DFT results

| Crystal | Space group | Case | Method | Remark | Result |
|---|---|---|---|---|---|
| In5P3Sb2 | I-4m2 | - | PET-OMAD-S (machine-learned potential) | - | average volume per atom 28.8 Å3/atom |
| CdTe | - | thin (110)-oriented layer, about 14 Å thick | RPBE | - | theoretical band gap E_g 1.40 eV |
| TiCrTa2O8 | Imm2 | - | r2SCAN+rVV10 | - | average volume per atom 11.0 Å3/atom |
| HfZrTi6O16 | P1 | - | LDA | doubtful: it includes the strain energy of another functional's geometry | mixing energy relative to HfTi₃O₈ and ZrTi₃O₈ in the Cm structure -0.120 meV per atom |
| VW₂Ge₃Si₃ | Cm, #8 | point defect As(Si) (next to 2 Ge, 3 Si, 2 V and 3 W), 1 in 9 | PBE | - | electronic DOS in a window of about ±0.4 eV centered on the Fermi energy 0.283 states/eV per atom |
| GaAlNAs | R3m | - | PBEsol | - | formation energy from the elements -0.26 eV per atom |
| (010)-oriented SnGeSiN₄ surface | P2₁/m, #11 | 6.3 Å film | r2SCAN+D3(BJ) | doubtful: it includes the strain energy of another functional's geometry | surface formation energy 2.14 J/m2 |
| (110)-oriented ThS surface | Fm3̄m, #225 | 10.0 Å film | PBEsol | - | electronic DOS in a window of about ±0.2 eV centered on the Fermi energy 0.932 states/eV per atom |
| (111)-oriented δ′-LiAl₃ surface | Pm3̄m, #221 | 6.9 Å film | PBEsol | - | average nearest-neighbor distance ⟨d_NN⟩ 2.806 angstrom; distance between the top and bottom atomic planes of the slab 5.050 angstrom; shortest interatomic contact 2.797 angstrom |
| MoRu | P6̄m2, #187 | - | PBE | - | electronic DOS in a window of about ±0.2 eV centered on the Fermi energy 0.940 states/eV per atom; ⟨v_F⟩ 4.818 10⁵ m/s |
| SnGeO4 | P-421m | Ga substituting for Sn, 1 in 4 | PBEsol | - | theoretical widest DOS gap near the Fermi level E_F 1.319 eV; theoretical energy gap between occupied and unoccupied states 0.000 eV |
| LaCu₂Ge₂ | I4/mmm, #139 | neutral point defect La(Cu), 25-atom cell, from the pure elements | PBE | - | ΔE_f 2.43 eV |
| NbW₃Te₈ | Pm, #6 | - | r2SCAN+D3(BJ)-ATM | doubtful: it includes the strain energy of another functional's geometry | formation energy from the elements -0.20 eV per atom |
| NbAl | Cmmm, #65 | - | vdW-DF-C09 | - | electronic DOS in a window of about ±0.4 eV centered on the Fermi energy 0.542 states/eV per atom |
| ScGaIn2O6 | R3 | - | LDA | - | formation energy from the elements -2.42 eV per atom |
| 1T-TiS2 | P-3m1 | neutral N interstitial, under +1% of biaxial strain in the (0001) plane, 27-atom cell | rev-vdW-DF2 | - | theoretical energy gap between occupied and unoccupied states 0.000 eV |